First-principles data

SnCrSbO₆ [P4₂nm] by r2SCAN+U (remark: without LO-TO splitting) => highest phonon wavenumber at q = 0 (without LO–TO splitting) 782 cm-1
AuAsO₄ [C2/c] by DFT (r2SCAN) (remark: without LO-TO splitting) => highest phonon wavenumber at q = 0 (without LO–TO splitting) 864 cm-1